Simulation summary

(001)-oriented Si with an otherwise Cl-saturated 2×1 surface reconstruction, reaction C2H4(g) → C2H4* (addition to dangling bonds; one C atom bonds to each site) at the two atoms of one dimer (bare Si and bare Si), A_cell = 2.36 nm² by transition-state theory on rev-vdW-DF2//r²SCAN+rVV10 (remark: r2SCAN+rVV10 missed its lab check on barriers) => lg(k/s⁻¹) for passage over the barrier from the adsorbed state at 400 °C 11.9, lg(k/s⁻¹) for passage over the barrier from the adsorbed state at 600 °C 12.0, lg(k/s⁻¹) for passage over the barrier from the adsorbed state at 800 °C 12.1, lg(k/s⁻¹) for passage over the barrier from the adsorbed state at 1000 °C 12.2
α-cristobalite SiO2(101) with 4.9 single silanols per nm², reaction O-SiMe2(NMe2)* + O3 → O-SiMe(NMe2)(CH2-OOOH)* (oxidant's insertion; following O-H* + SiMe2(NMe2)2 → O-SiMe2(NMe2)* + HNMe2; the grafted Si is bonded to one O of the surface), 1.63 nm² cell by transition-state theory on r²SCAN+rVV10 (remark: not checked against measurements; an electron probably moves on adsorption; one determinant describes ozone poorly; the surface has already gained unpaired spins) => common logarithm of the rate constant in s⁻¹ for the adsorbed reactant to cross the barrier at 100 °C 2.5, common logarithm of the rate constant in s⁻¹ for the adsorbed reactant to cross the barrier at 200 °C 4.8, common logarithm of the rate constant in s⁻¹ for the adsorbed reactant to cross the barrier at 300 °C 6.3, common logarithm of the rate constant in s⁻¹ for the adsorbed reactant to cross the barrier at 400 °C 7.4
otherwise clean GaN(10-10) surface, reaction CH3* → CH2* + H* (decomposition of an adsorbed fragment; the group's H moves to a surface N atom that is three or more bonds from its site, and its C atom bonds to a surface Ga atom that is two bonds from its site) at two bonded surface atoms (Ga-CH3 and N-H), in-plane supercell area 1.32 nm² by transition-state theory on r²SCAN+rVV10 (remark: this method missed its lab check on barriers) => decadic logarithm of the kinetic constant for passing over the barrier, k in s⁻¹, at 700 °C 1.0, decadic logarithm of the kinetic constant for passing over the barrier, k in s⁻¹, at 900 °C 3.0, decadic logarithm of the kinetic constant for passing over the barrier, k in s⁻¹, at 1100 °C 4.3
Si(001)-(2×1) with all other surface sites capped by H, reaction Br* + H* → HBr(g) (recombinative desorption) at the two atoms of one dimer (Ge-Br and Ge-H), in-plane supercell area 2.36 nm² by transition-state theory on RPBE//r²SCAN+rVV10 (remark: r2SCAN+rVV10 missed its lab check on barriers; the products lie above the transition state; the saddle may be that of another motion) => decadic logarithm of the kinetic constant for passing over the barrier, k in s⁻¹, at 400 °C 1.4, decadic logarithm of the kinetic constant for passing over the barrier, k in s⁻¹, at 600 °C 4.4, decadic logarithm of the kinetic constant for passing over the barrier, k in s⁻¹, at 800 °C 6.3, decadic logarithm of the kinetic constant for passing over the barrier, k in s⁻¹, at 1000 °C 7.5
NH2/NH-terminated a-Si3N4 (4.3 NH2 nm⁻², 4.3 NH nm⁻²), etch step (*N)SiF3 + HF(g) + NH3(g) → *NH + NH3(g) + SiF4(g) (HF breaking the last Si-N back bond, with NH3 as the proton's relay; once the site has reacted with 2 HF; the site also has a dative bond to *NH2), Si site, nearest neighbors before the step: F 1.61 Å, F 1.61 Å, F 1.63 Å, N 1.73 Å, N 2.15 Å, bond broken: 1.73 Å, cell area: 1.16 nm² by transition-state theory on RPBE//r²SCAN+rVV10 (remark: r2SCAN+rVV10 missed its lab check on barriers; a higher saddle may lie on the way; its edge-sharing tetrahedra may be unusually reactive; one patch of a glass that a learned potential made; one site of one small amorphous model; the surface is metastable, as it has a lower form) => log10 of the rate constant in s⁻¹ for passage from the adsorbed state through the TS at 25 °C -4.8, log10 of the rate constant in s⁻¹ for passage from the adsorbed state through the TS at 250 °C 2.3, log10 of the rate constant in s⁻¹ for passage from the adsorbed state through the TS at 600 °C 6.0
clean Si0.75Ge0.25(001)-(2×1) surface of a layer commensurate with the silicon lattice (−1.0% in-plane strain), reaction GeH4(g) → GeH3* + H* (dissociative adsorption; GeH3 goes to the Ge atom and H to the Si atom) at the two atoms of one dimer (bare Si and bare Ge), in-plane supercell area 2.36 nm² by transition-state theory on r²SCAN+rVV10 (remark: this method missed its lab check on barriers; one random arrangement of the alloy; other bonds change too) => common logarithm of the rate constant in s⁻¹ for the adsorbed reactant to cross the barrier at 800 °C 10.7, common logarithm of the rate constant in s⁻¹ for the adsorbed reactant to cross the barrier at 1000 °C 11.0